Simulation summary

According to PBE0, B3 magnesium selenide has a calculated bandgap energy of 4.20 eV. As measured, it has a band gap of 4.05 eV (zinc blende, 300 K).